According to r²SCAN, an upper bound, Hf₄SrBa₃O₁₂ in I4/mmm has a potential well depth ΔE of the polar state of 0.0 meV atom⁻¹ and an energy barrier for polarization reversal of 0.0 meV atom⁻¹.